Simulation summary

the third transition state in the aqueous cleavage of the Si-O bond of SiF3-OSiH3 (a cluster model of SiO2) by HF with H3PO4 (3 further explicit waters, etchant at 1 mol/L, its parts already together, associative path; at this point: 2 H transfers) was studied in ωB97M-V/SMD//B3LYP-D4, where its Wiberg bond index of the Si–O bond to the leaving group equals 0.48, its IAO charge on the central Si atom equals 1.98 e and its IAO atomic charge on the departing O atom equals -0.91 e.
The reaction Sb (adatom) + Si (top layer) → Sb (top layer) + Si (adatom) (incorporation of an adatom) on clean Si(001)-2×1, strained by +3.0% in its plane (simulation cell of area 2.51 nm²) was studied in rev-vdW-DF2//r2SCAN+rVV10 (remark: not checked against measurements; a bare dimer is flat rather than buckled in some state; on this stretched face a flat dimer may be lower), where its incorporation energy (negative if favourable) equals -0.20 eV.
Within r2SCAN meta-GGA, O_i defect in amorphous In-Ga oxide, cation ratio In:Ga = 3:1 (at a site where it rests at charge 0 as a peroxide ion, with O bonded to In at 2.18 Å, In at 2.20 Å, In at 2.37 Å, and O bonded to Ga at 2.14 Å, In at 2.19 Å, Fermi level at the conduction band minimum, against ½O2) (remark: a learned potential made the glass; not checked against measurements, and a related check on crystals missed; one site in one model) is found to have an E^f (q = 0) of 0.91 eV and an E^f (q = -2) of 0.14 eV.
A C atom (bonded to H and 2 C; one of 5 alike) of intact adsorbed PhSH on bare (100) face of TiN (adsorption density 0.86 nm⁻²) was studied in PBEsol ΔSCF on r2SCAN+rVV10 geometries (remark: its lab check passed, but had no case like this), where its C 1s core-level binding energy (CLBE, Fermi-level reference, aligned to one measured peak) equals 285.04 eV.
HfCl4 adsorbed on a full inhibitor layer of 1,3-diisopropylimidazol-2-ylidene (bound by IiPr → C9H15N2* + ½ H2; 1.3 per nm²) on bare (110) face of tungsten (supercell area of 1.48 nm²) was studied in r2SCAN+rVV10, where its shortest Cl–W distance between the molecule and the surface (Cl in the molecule, W in the surface) equals 2.55 Å, its shortest Hf–W distance between the molecule and the surface (Hf in the molecule, W in the surface) equals 2.75 Å, its height of the precursor's Hf relative to the undisturbed layer's topmost non-H atom equals -2.3 Å and its net Bader charge of the adsorbed molecule equals -0.91 e.
Within LAK, the W-Al compound WAl$_{12}$ (space group Im-3) (r2SCAN-optimized geometry) is found to have a ρ₀λ figure of merit in the constant-mean-free-path approximation of 22.9 ×10⁻¹⁶ Ω m².
Within PBEsol ΔSCF on r2SCAN+rVV10 geometries, an O atom (bonded to C, and to Ru of the surface) of intact adsorbed acetone on Ru(0001), with a quarter layer of O in hcp hollows (2×2) (coverage 0.99 per nm²) (remark: not checked against measurements) is found to have a core-level O 1s binding-energy shift (relative to O bonded to C in gaseous acetone, after adding the adsorbate-free surface's work function) of -0.59 eV.
the loss of one H atom from adsorbed CH$_3$N(CH$_2$)CH$_2$ to the Ni(111) surface, leaving CH$_3$N(CH)CH$_2$* and H* was studied in harmonic transition-state theory on r2SCAN+rVV10//rev-vdW-DF2 (remark: the same calculation in rev-vdW-DF2 missed its lab check on barriers), where its 200 °C forward rate constant, log10(k/s⁻¹) equals 8.4, its 300 °C forward rate constant, log10(k/s⁻¹) equals 9.3, its 400 °C forward rate constant, log10(k/s⁻¹) equals 9.9 and its log₁₀(k_−1/s⁻¹), reverse step, per site with θ = 1 for each reacting adsorbate, T = 300 °C equals 7.5.
gaseous 4-NCC6H4NH2 (name: 4-aminobenzonitrile) was studied in binary-encounter-Bethe (BEB) theory on Hartree-Fock orbitals with an ωB97M-V threshold (remark: not checked against measurements), where its total electron impact ionisation cross-section at 70 eV equals 16.6 Å², its total electron impact ionisation cross-section at 100 eV equals 16.4 Å², its total electron impact ionisation cross-section at 200 eV equals 13.2 Å², its total electron impact ionisation cross-section at 500 eV equals 7.88 Å² and its total electron impact ionisation cross-section at 1000 eV equals 4.81 Å².
an H-occupied O vacancy in amorphous Ga-Zn oxide with Ga:Zn = 1:1 (q = +1, H–Ga = 1.65 Å, H–Zn = 1.78 Å, nearest O at 2.78 Å from H) was studied in r2SCAN meta-GGA (remark: a learned potential made the glass; this method's wavenumbers just missed their lab check), where its ω$_{max}$ of H (harmonic) equals 1600 1/cm and its Q$_B$(H) equals -0.44 e.
Within r2SCAN on r2SCAN+rVV10 geometries, intact adsorbed SiBr4 on am-Al$_2$O$_3$ with a surface OH concentration of 7.2 per nm² (adsorption density 0.90 nm⁻²) (remark: one small patch, and a learned potential made the glass; the surface is metastable, as it has a lower form; at best metastable, as a reacted form is lower) is found to have an adsorbate-induced VL shift vs. the surface before adsorption of 1.02 eV.
Within rev-vdW-DF2//r2SCAN+rVV10, bis(ethylcyclopentadienyl)ruthenium adsorbed on a full inhibitor layer of (dimethylamino)trimethylsilane (bound by SiMe3(NMe2) + H* → SiC3H9* + C2H7N; 2.8 per nm²), less one molecule per cell, on amorphous SiO$_2$ film surface with an areal OH density of 4.1/nm² (supercell area of 1.45 nm²) (remark: not checked against measurements; one patch of a glass that a learned potential made; the slab has a lower form) is found to have an energy change on adsorption of the intact molecule (negative if bound) of -0.68 eV.
Within r2SCAN + T-matrix and Boltzmann transport, V on In's site in zinc-blende InP (space group F-43m) (neutral, 2 unpaired electrons, 1e20 defects/cm³, 300 K, relaxation-time approximation) (remark: this method missed its lab check; leaves out scattering by the defect's spin or reorientation) is found to have a ν at 50% cumulative κ$_L$ of 1.3 THz and a phonon MFP Λ at κ$_{cum}$/κ$_L$ = 50% of 550 nm.
Interstitial N next to interstitial N in 4H-SiC (space group P63mc) (4H polytype, charge -1, spin 1/2, about C1 symmetry, nucleus: N with 1 C at 1.38 Å and 3 Si at 1.80 to 2.01 Å, part of the defect and with the most spin) was studied in PBEsol on HSE06 geometries (remark: this charge is never the stable one), where its ¹⁴N isotropic hyperfine coupling constant equals 8.13 MHz, its dipolar hyperfine coupling T of ¹⁴N (A∥ = A$_{iso}$ + 2T) equals 17.3 MHz, its ¹⁴N quadrupole coupling constant e²qQ/h equals -3.28 MHz and its net spin within the atom's Voronoi cell equals 0.300 electrons.
A zinc-vacancy complex (Zn$_{Si}$–Va$_{Si}$) in diamond cubic Si (space group Fd-3m) (total magnetic moment 1 μB for q = -1 and 2 μB for q = -2, metastable configuration at q = -2) was studied in HSE06 hybrid DFT (remark: it has rearranged away from the named sites; the spin is unsure), where its configuration-coordinate difference ΔQ between the q = -1 and q = -2 equilibrium geometries equals 0.84 amu^½ Å and its maximum atomic displacement between charge states -1 and -2 equals 0.03 Å.
dissociative electron attachment to gas-phase MoHF$_2$ yielding F⁻ and MoHF was studied in CCSD(T)//ωB97X-D3(BJ) (remark: not checked against measurements), where its thermochemical onset at 0 K equals 2.02 eV.